Simulation summary

Y4InSe3 (100) in I4/mmm, 14.5 Å thick layer by r²SCAN => work function 3.21 eV
ordered MgGeP0.5SbAs0.5 in C2 by HSE06 => shear modulus (Hill average) 26.22 GPa, Young's modulus (Hill average) 67.52 GPa, energy of mixing from Mg2Ge2PAs3 and Mg2Ge2PSb3 in the C2 structure 22.65 meV/atom, Poisson's ratio (Hill average) 0.288, longitudinal speed of sound in a polycrystal 4.585 km/s, transverse speed of sound in a polycrystal 2.502 km/s
ZrSSe in P2/m, two-dimensional crystal, 4L by HSE06+D3 => theoretical band gap 1.20 eV [experiment: ZrSSe (P-3m1): band gap = 1.46 eV (single crystal, n-type, approximate)]
VCr2 in I4/mmm, (001) surface, 8.6 Å film by r²SCAN (remark: doubtful) => magnetic moment 0.70 μB/atom
Ta3Nb2V2N7 in P3m1 by GAM => theoretical gap between filled and empty levels 0.000 eV
BeAg2SnSe4 in I-4, (100) surface, 5.9 Å film by N12-SX => theoretical band gap 0.47 eV
ordered Hf0.5Zr2.5In2 (110) in P4/mmm, 8.8 Å thick layer by HISS => theoretical band gap 0.00 eV
ordered Ge0.5Si0.5O2 in Cmmm by evGW0@r2SCAN => theoretical smallest direct gap 6.427 eV
Sc3MoN4 in P2/c by HSE12 => density of states within about 0.4 eV of the Fermi level 0.106 states/eV per atom
ordered Ga0.75Al0.25As in R3m, neutral As vacancy (site 7 of 8), 48 atoms per supercell by r²SCAN => mean outward shift of the defect site's first shell of neighbours -0.217 Å, largest shift of a host atom 0.489 Å
In2GaP2As in Pm, neutral In vacancy (site 1 of 4), 24-atom cell by BEEF-vdW (remark: doubtful: the moment doesn't fit the electron count, so bands are partly filled on this k-mesh) => net spin moment of the cell 0.688 μB, largest spin moment on one atom 0.247 μB
La2IrSn8 in Cmmm, Bi incorporated on the Sn sublattice (site 2 of 3), site fraction 1/24 by PBEsol => density of states within about 0.4 eV of the Fermi level 0.462 states/eV per atom
Mg3Y2 in P4/mmm by PBEsol => elastic constant C33 63.38 GPa, elastic constant C44 41.74 GPa, Poisson's ratio (Hill average) 0.245, longitudinal speed of sound in a polycrystal 4.933 km/s, transverse speed of sound in a polycrystal 2.868 km/s, elastic Debye temperature 320.8 K
Y4Ir3Au in P4/mmm by WC => density of states within about 0.4 eV of the Fermi level 0.487 states/eV per atom
CaZnSbH in R-3m, Ge substituting for Sb, 1 in 8 by HSE06 (remark: doubtful: it includes the strain energy of another functional's geometry) => substitution energy 1.32 eV
Ti6Ga2P in P-62m by HSE06 => density of states within about 0.4 eV of the Fermi level 0.610 states/eV per atom
Pd6ZnIn5 (010) in C2/m, 13.7 Å thick layer by HSE06 => theoretical band gap 0.00 eV
Y4AsTe3 (100) in I4/mmm, 6.0 Å thick layer by r2SCAN+SOC => work function 3.17 eV
wurtzite MgTe, Ti incorporated on the Mg sublattice, site fraction 1/24 by r²SCAN => lattice constant a 4.580 Å, lattice constant c 7.457 Å, mean distance from the doped site to its 4 nearest neighbours 2.815 Å, change in volume per atom 0.144 %
Y6RuGa2 in P-62m by SevenNet-l3i5 (machine-learned potential) => lowest optical phonon at the zone centre (negative if imaginary) 55.35 cm⁻¹
NbFe2Te3 in P21/m, sheet, 1 layer by HSE06 => work function 4.53 eV
ordered Hf0.8Zr0.2S1.6Te0.4 in C2/m, two-dimensional crystal, number of layers: 1 by HSE06+D3 => electron affinity 4.84 eV
V4ZnC2S in P-6m2, neutral Zn vacancy, 32-atom supercell, elemental reference states by MACE-MPA-0 (machine-learned potential) => formation energy 2.03 eV
La3Te2S in P-3m1, P incorporated on the Te sublattice, site fraction 1/8 by r2SCAN+SOC => density of states within about 0.4 eV of the Fermi level 0.579 states/eV per atom
RbMg4Sb3 in P4/mmm, neutral Sb vacancy (8-fold site), 32 atoms per supercell by PBEsol => mean outward shift of the defect site's first shell of neighbours -0.148 Å, largest shift of a host atom 0.163 Å
Li2GeF6 in P42/mnm, (101) surface, 8.1 Å film by HISS (remark: doubtful: it includes the strain energy of another functional's geometry) => surface energy 0.27 J/m2
BeZnSn2As4 in I-4, Ga incorporated on the Sn sublattice (site 1 of 2), site fraction 1/10 by r²SCAN => lattice constant a 5.709 Å, lattice constant c 11.49 Å, mean distance from the doped site to its 4 nearest neighbours 2.483 Å, change in volume per atom -1.244 %
beta-Nb2C, Cr incorporated on the Nb sublattice, site fraction 1/18 by PBEsol => substitution energy 1.09 eV
PtNi2B in Cmcm, neutral Pt-on-B antisite, 24-atom cell by PBEsol => density of states within about 0.4 eV of the Fermi level 0.922 states/eV per atom
ordered Mg0.125Zn0.875O in C2/m by HSE06 => theoretical widest gap near the Fermi level 2.996 eV, theoretical gap between filled and empty levels 2.996 eV
Hf5ZnSb3 in P63/mcm, In incorporated on the Sb sublattice, dopant: In, 16.7% by N12 => density of states within about 0.4 eV of the Fermi level 0.514 states/eV per atom
CdHg5STe5 in Cm, neutral Te vacancy (site 3 of 5), 36-atom supercell, elemental reference states by PET-OMAD-S (machine-learned potential) => formation energy 1.42 eV